According to vdW-DF-cx, Ta2Se4S (space group Cm) (remark: doubtful: the cell and its end members may not have kept one structure) has a ΔE$_{mix}$ vs. C2/m Ta$_{2}$S$_{5}$ and C2/m Ta$_{2}$Se$_{5}$ of 3.210 meV per atom.

At the vdW-DF-cx level, Ta2Se3S2 (space group C2/m) (remark: doubtful: the cell and its end members may not have kept one structure) shows a ΔE$_{mix}$ vs. C2/m Ta$_{2}$S$_{5}$ and C2/m Ta$_{2}$Se$_{5}$ of 0.839 meV per atom.